Computed values

Within r2SCAN, NaPd3O4 (#47) is found to have a modulus of rigidity (G) of 45 GPa and a Young's modulus of 119 GPa.
Na2S (#62) was studied in r2SCAN, where its modulus of rigidity (G) equals 14 GPa and its Young's modulus equals 37 GPa.
Within r2SCAN+rVV10, YThAsTe2 (P21/m) is found to have a modulus of rigidity (G) of 19 GPa and a Young's modulus of 47 GPa.
Sc2Ti6C7 (C2/m) was studied in r2SCAN, where its modulus of rigidity (G) equals 143 GPa and its Young's modulus equals 345 GPa.
Within r2SCAN+rVV10, TlBa6TiRu4O18 (#164) is found to have a modulus of rigidity (G) of 47 GPa and a Young's modulus of 116 GPa.
Within r2SCAN+rVV10, Na3VSe4 (P21/c) is found to have a modulus of rigidity (G) of 9 GPa and a Young's modulus of 25 GPa.
Within r2SCAN, CoMnScSbO6 (#146) is found to have a modulus of rigidity (G) of 81 GPa and a Young's modulus of 212 GPa.
Sc2Ti8C9 (#12) was studied in r2SCAN, where its modulus of rigidity (G) equals 151 GPa and its Young's modulus equals 365 GPa.
CsAl3Si2F18 (#156) was studied in r2SCAN, where its modulus of rigidity (G) equals 23 GPa and its Young's modulus equals 52 GPa.
Within r2SCAN, Ti2WO (#129) is found to have a modulus of rigidity (G) of 106 GPa and a Young's modulus of 271 GPa.
Within r2SCAN, Ni3Pt8Cu (C2/m) is found to have a modulus of rigidity (G) of 90 GPa and a Young's modulus of 239 GPa.
Within r2SCAN+rVV10, Rb2WO(O2)F4 (#36) is found to have a modulus of rigidity (G) of 9 GPa and a Young's modulus of 23 GPa.